short-circuited Ru(0001)/Hf0.5Zr0.5O2(111)/Ru(0001) capacitor with a polar Pca2_1 film, ordered alloy, 6 cation layers thick, Ru (hcp) strained to the film's in-plane lattice, single down-polarized domain, abrupt interfaces, polarization zero at cubic fluorite, top interface enriched by 1/2 O per topmost cation | r²SCAN+rVV10 (remark: not checked against measurements) | normalized out-of-plane polarization P/P_bulk in the middle of the film 90 %
W (Im-3m), Br in an interstitial position, p(HBr) = p(H2) = 1 bar, assuming no compound formation | r²SCAN (remark: not checked against measurements; the small cell strains the interstitial, raising its energy) | log10 of the equilibrium concentration of dissolved Br in atoms per host atom at 100 °C -167.2 | log10 of the equilibrium concentration of dissolved Br in atoms per host atom at 400 °C -94.8 | log10 of the equilibrium concentration of dissolved Br in atoms per host atom at 800 °C -61.1
Lu,Ta-codoped polar orthorhombic HfO2 (Pca2₁) with 6.25% Lu and 6.25% Ta on the cation sites, zero stress, single Hf28Lu2Ta2O64 SQS cell, homogeneous polarization switching with polar and spacer layers interchanged | r²SCAN+rVV10 (remark: this method missed its lab check; another path to the same state is lower; real films switch at far lower fields) | intrinsic coercive field for forward switching, from the steepest slope of the energy path 15.7 MV/cm | intrinsic coercive field from max. dE/dP along the path, backward switching 15.6 MV/cm
amorphous InGaO_x (In/Ga = 3/1), O atom (of a hydroxyl; neighbours In at 2.14 Å (which has 5 O), In at 2.21 Å (5 O), In at 2.54 Å (6 O); H at 1.002 Å; 1.0 Å from the defect) at interstitial H (charge -1; as a hydroxyl; nearest metals In at 2.4 Å, In at 2.5 Å, In at 2.6 Å, Ga at 2.9 Å and In at 2.9 Å) | r²SCAN ΔSCF (remark: a learned potential made the glass; it may ionize in a larger cell; metals trap two of the electrons, and in HSE06 such forms are almost never as stable as charge +1; without the cell's charged background, about 0.2 eV higher per unit of positive charge) | O 1s core-level binding energy shift relative to the O average in the defect-free film 0.81 eV
the reaction SiClI* → SiI* + Cl* on Si-terminated tetragonal WSi2(112) | harmonic transition-state theory on r²SCAN+rVV10//rev-vdW-DF2 (remark: the same calculation in rev-vdW-DF2 missed its lab check on barriers) | 200 °C forward rate constant, log10(k/s⁻¹) 8.7 | 300 °C forward rate constant, log10(k/s⁻¹) 9.3 | 400 °C forward rate constant, log10(k/s⁻¹) 9.8 | log10 of the reverse rate constant in s⁻¹ at 300 °C, per site at unit coverages 6.1
substitutional N at the O site in a-InGaZnO with In:Ga:Zn = 4:1:1, averaged across sites, E_F at the CBM, relative to half the N2 and half the O2 energies | HSE06 (remark: a learned potential made the glass; not checked against measurements, and a related check on crystals missed; a single hole may be bound too weakly) | E_form, charge state 0 4.77 eV
the gas-phase dissociative ionization e⁻ + GaMe(NHtBu) → Ga(NHtBu)⁺ + CH3 + 2 e⁻ | r²SCAN-D4//ωB97X-D3(BJ) (remark: not checked against measurements) | reaction threshold energy from thermochemistry at 0 K 8.70 eV
a-Si3N4 surface bearing 4.3 NH2 groups and 4.3 NH groups per nm², reaction NH2* + ethanedithiol → C2H5S2* + NH3 (ethanedithiol = 1,2-ethanedithiol), slab cell with a surface area of 1.16 nm² | r²SCAN+rVV10 (remark: this method missed its lab check on barriers; a higher saddle may lie on the way; its edge-sharing tetrahedra may be unusually reactive; one patch of a glass that a learned potential made; the saddle covers only part of the step; the slab has a lower form) | energy barrier with respect to the adsorbed state 0.92 eV | apparent activation energy relative to the separated reactants 0.12 eV
gaseous CuCl, name: copper monochloride | binary-encounter-Bethe (BEB) theory on Hartree-Fock orbitals with an ωB97M-V threshold (remark: not checked against measurements; Hartree-Fock's electronic state may differ from DFT's) | total electron-impact ionization cross section at 12 eV 0.533 Å² | total electron-impact ionization cross section at 15 eV 1.44 Å² | total electron-impact ionization cross section at 20 eV 2.89 Å² | total electron-impact ionization cross section at 30 eV 4.71 Å² | total electron-impact ionization cross section at 50 eV 6.29 Å² | total electron-impact ionization cross section at 70 eV 6.72 Å²
the asymmetric 48.6° grain boundary (2 -5 0)/(-14 -1 8) (Σ87) in CsCl-type NiAl | r²SCAN + Landauer transport (remark: this method missed its lab check on pure metals' clean boundaries) | specific resistance 0.714 fΩ m² | mean electron reflection probability for incidence from the (2 -5 0) grain 41.6 % | mean electron reflection probability for incidence from the (-14 -1 8) grain 42.4 % | Landauer–Büttiker conductance per unit area 0.5880 ×10¹⁵ S/m²
hydroxylated α-Al2O3(0001), with 15.3 bridging OH per nm², band of the symmetric C-H stretch of CH3 bonded to Si (3 modes per cell) at the reacting site after the step O-H* + SiMe3Cl → O-SiMe3* + HCl, 1.4 nm² cell | r²SCAN+rVV10 (remark: such values missed their lab check in r2SCAN+rVV10; the product may have lower forms) | intensity-weighted harmonic frequency ΣI_iω_i/ΣI_i 3003 cm-1 | anharmonic frequency (Morse estimate) 2875 cm-1 | harmonic wavenumber after deuteration (H → D) 2157 cm-1
coincidence interface of Cu(111) with Ta-terminated rock-salt TaN(111), domain-matched at 13:9 surface unit cells, 13.9° twist, TaN carrying strains of -2.3% and -2.3% | r²SCAN (remark: this method missed its lab check; an idealized interface; the partner has distorted) | W_adh 4.08 J m⁻²
NH3 adsorbed on Mo(110) precovered with 1.1 PhEt per nm², 1.75 nm² cell, PhEt: ethylbenzene | rev-vdW-DF2 (remark: this method missed its lab check on clean surfaces; the clean surface's cell may differ in width) | adsorption energy difference from the bare surface (positive if weaker) 0.10 eV
otherwise H-covered Si(111), band of the antisymmetric Si-Cl stretch of Cl bonded to Si (one mode per cell) at the reacting site after the step SiH2Cl2(g) → SiHCl2* + H* (at two neighbouring top atoms (bare Si and bare Si)), 1.2 nm² cell | rev-vdW-DF2 (remark: not checked against measurements; the product may have lower forms) | infrared intensity per cell for polarization perpendicular to the surface 0.0 km/mol
the reaction CH3CH* → CH3* + CH* on N/Ti-terminated TiN(100) | RPBE//rev-vdW-DF2 (remark: not checked against measurements) | reaction energy with each species adsorbed separately 0.54 eV
reaction AlCpCl2* → AlCl2* + (Cp)* on Al-terminated Al3Ta(110) | harmonic transition-state theory on RPBE//rev-vdW-DF2 (remark: the saddle has no imaginary mode on a rigid slab) | 200 °C forward rate constant, log10(k/s⁻¹) 6.7 | 300 °C forward rate constant, log10(k/s⁻¹) 7.8 | 400 °C forward rate constant, log10(k/s⁻¹) 8.5 | log10 of the reverse rate constant in s⁻¹ at 300 °C, per site at unit coverages 8.8 | common logarithm of the reaction probability per molecule striking the surface from the gas at 300 °C -0.6
dissociation of adsorbed CHCHCHC into adsorbed CCHCHC and H on Ir(211) | rev-vdW-DF2 (remark: the barrier may be far too high, as the path may not begin at the reactant's lowest pose) | transition-state C–H bond length for the bond being broken 1.47 angstrom | magnitude of the imaginary frequency at the transition state in the rigid-slab approximation 821 cm-1 | q_ads(TS), net Bader charge -0.65 e | ZPE correction to the forward barrier -0.17 eV
monoclinic HfO2 (P21/c), Hf-site Mn, charge -1, spin 2, about C1 symmetry, nucleus: Hf with 7 O at 2.04 to 2.27 Å, 3.3 Å from the atom with the most spin | PBEsol on HSE06 geometries | N↑ − N↓ in the atom's Voronoi cell 0.007 electrons
InP, Ge hopping between interstitial positions, path: the lowest for long-range travel, charge +2 | r²SCAN (remark: this method missed its lab check) | migration barrier at a hydrostatic volumetric strain of -1.5% 1.315 eV | migration barrier at a hydrostatic volumetric strain of +1.5% 1.272 eV | diffusion barrier with -2% equibiaxial strain applied in the (001) plane (most favourable orientation) 1.304 eV | diffusion barrier with +2% equibiaxial strain applied in the (001) plane (most favourable orientation) 1.253 eV | E_m under [110] uniaxial stress at -1% strain (most favourable orientation) 1.275 eV | E_m under [110] uniaxial stress at +1% strain (most favourable orientation) 1.262 eV
gas-phase dissociation WCpH2 → WCpH + H | r²SCAN-D4//ωB97X-D3(BJ) (remark: not checked against measurements; a ground state's spin is unsure) | bond dissociation energy at 0 K 3.00 eV
LuB12 (Fm-3m), r2SCAN structure | PBEsol + Boltzmann transport with a constant relaxation time (remark: the same calculation in r2SCAN missed its lab check on Hall coefficients for a constant mean free path) | initial slope dρ_H/dB of the ordinary Hall resistivity at 295 K (negative if electron-like) -4.45 ×10⁻¹⁰ m³/C
Pca2_1 Hf0.5Zr0.5O2 (101) slab in vacuum (8 cation layers), polar c axis, alternating Hf/Zr planes, 3 × (O → NH) per 37 Å² surface cell on each side | r²SCAN+rVV10 (remark: not checked against measurements; it may have no barrier to the lower form; only metastable) | average bond length d_avg of O coordinated to 3 metal atoms at the surface with positive polarization charge 2.09 angstrom | average Bader charge of 3-fold coordinated O on the positive polar surface -1.32 e
H at an interstitial site in amorphous In-Zn oxide (In:Zn = 1:2 at. ratio), structure 4, 156 atoms per cell, E_F = E_C, μ = ½E(H2) | HSE06 (remark: a learned potential made the glass; the activation energy is too high, to judge by measurements) | combined formation (lowest) and long-range migration energy, E_f + E_b, in the +1 charge state -0.09 eV
gaseous ZrHCl, name: chlorohydridozirconium | binary-encounter-Bethe (BEB) theory on Hartree-Fock orbitals with an ωB97M-V threshold (remark: not checked against measurements; Hartree-Fock's electronic state may differ from DFT's) | rate coefficient for ionization by electron impact (Maxwell–Boltzmann distribution, k_BT_e = 2 eV) 7.7e-16 m³/s | rate coefficient for ionization by electron impact (Maxwell–Boltzmann distribution, k_BT_e = 3 eV) 4.2e-15 m³/s | rate coefficient for ionization by electron impact (Maxwell–Boltzmann distribution, k_BT_e = 5 eV) 2e-14 m³/s | rate coefficient for ionization by electron impact (Maxwell–Boltzmann distribution, k_BT_e = 10 eV) 8.2e-14 m³/s
the gas-phase oxidative addition RhCl(CO)2 + H2O → RhH(OH)Cl(CO)2 | transition-state theory with Eckart tunneling on r²SCAN-D4//ωB97X-D3(BJ) (remark: the same calculation in ωB97M-V missed its lab check on rates; may be far slower at low pressure) | log10(k_∞/cm³ molecule⁻¹ s⁻¹) at 100 °C -19.9 | log10(k_∞/cm³ molecule⁻¹ s⁻¹) at 200 °C -18.6 | log10(k_∞/cm³ molecule⁻¹ s⁻¹) at 300 °C -17.7 | log10(k_∞/cm³ molecule⁻¹ s⁻¹) at 400 °C -17.0
RuAl (Pm-3m), vacancy-mediated Cu diffusion, Ru-site substitutional–vacancy pair, vacancy also on the Ru site | PBEsol on r²SCAN geometries (remark: not checked against measurements; an upper bound; activation energies built on it missed their lab check) | E_m (3D) 2.51 eV | highest transition-state energy among the impurity hops, referenced to the ground-state impurity–vacancy complex 1.94 eV
the reaction CH3NH* → CH3* + NH* on Co/Si-terminated CoSi(100) | rev-vdW-DF2 (remark: not checked against measurements) | reaction energy with each species adsorbed separately 0.17 eV
adsorbate-free Rh(111), reaction Et* + H* → C2H6 (ligand's removal by adsorbed hydrogen; following C2H6 → Et* + H*), lateral cell area of 0.99 nm² | RPBE//r²SCAN+rVV10 (remark: not checked against measurements; its electronic state is in doubt; r2SCAN+rVV10's magnetism here may be an artefact) | forward activation energy 0.32 eV | reverse barrier height with respect to the products in their adsorbed state 0.81 eV
Sc,Nb-codoped polar orthorhombic HfO2 (Pca2₁) with 6.25% Sc and 6.25% Nb on the cation sites, zero stress, single Hf28Sc2Nb2O64 SQS cell, homogeneous polarization switching with polar and spacer layers interchanged | r²SCAN+rVV10 | mean distance moved by the anions relative to the cations 0.572 angstrom | effective charge per anion over the polarisation reversal path -1.96 e
low-density a-InGaZnO4 (ρ = 4.75 g/cm³), Ga atom (bonded to 4 O at 1.84 to 1.92 Å), defect-free quenched configuration #5 | LAK on r²SCAN geometries (remark: such values missed their lab check; a learned potential made the glass) | ⁷¹Ga quadrupole coupling C_Q (eQV_zz/h) 25.0 MHz
a-SiCN:H with 39 at.% H (modeled as Si36N22C28H54), reaction Si-CH3 + HF → Si-F + CH4 of one molecule with one Si-CH3 bond, single typical site: bond length 1.86 Å, Si under attack with 3 N and 1 C neighbors, departing C with 3 H and 1 Si neighbors and angles to the bond of 109°, 112° and 113° | r²SCAN on r²SCAN+rVV10 geometries (remark: the same calculation in r2SCAN+rVV10 missed its lab check on reaction energies; the glass is a bond-switching model) | reaction energy E_rxn (w.r.t. the isolated molecule and bare glass, by-product outgassed, negative if downhill) -1.80 eV
Si_1 on monolayer MoS2 | transition-state theory on HSE06//r²SCAN+rVV10 with r²SCAN+rVV10's prefactor (remark: the same calculation in r2SCAN+rVV10 missed its lab check on barriers; functionals disagree on its spin) | Γ_hop per path in the easiest direction at 25 °C 2.4e+08 s⁻¹ | Γ_hop per path in the easiest direction at 100 °C 1.3e+09 s⁻¹ | Γ_hop per path in the easiest direction at 250 °C 9e+09 s⁻¹ | Γ_hop per path in the easiest direction at 400 °C 2.6e+10 s⁻¹